Task: estimate the PBEsol result for a neutral phosphorus vacancy defect in monoclinic La6RhP2S3 in C2/m (vs. pure elements, 36 atoms/cell).
Answer: defect formation enthalpy ΔH_f 3.80 eV

Task: estimate the HSE06 result for tetragonal La2FeZnC in P4/mmm.
Answer: density of states within about 0.4 eV of the Fermi energy 0.455 states/eV per atom

Q: What does r²SCAN give for a (11-20)-oriented surface of rhombohedral ordered Ba0.8Ca0.2Te in R-3m (thickness t = 4.8 Å)?
A: The surface formation energy is 0.47 J/m2.

Q: What does r²SCAN give for rhombohedral Co3NiAs3S5 in R3?
A: The unit-cell edge length a is 7.853 Å and the lattice parameter c is 9.692 Å.

Q: What does r²SCAN give for the (001) surface of Pb5S2Se3 in Immm (10.6 Å film)?
A: The surface formation energy is 0.54 J/m2.

Task: estimate the HSE06 result for the (001) surface of FePd3Cu in Cmcm (5.8 Å film) (remark: doubtful: the cells may be in different spin or electronic states, so their differences needn't come from the stated change).
Answer: work function 4.64 eV

Q: What does PBEsol give for La3Cu2Zn7 in C2/m?
A: The unit-cell edge length a is 9.351 Å, the unit-cell parameter b is 5.398 Å and the lattice parameter c is 9.212 Å.

Q: What does r²SCAN give for a (1 1 0)-oriented surface of tetragonal MgZr2Pt in P4mm (thickness t = 4.7 Å)?
A: The average nearest-neighbor distance is 2.751 Å, the slab thickness between the outermost nuclei is 2.405 Å and the minimum interatomic distance is 2.615 Å.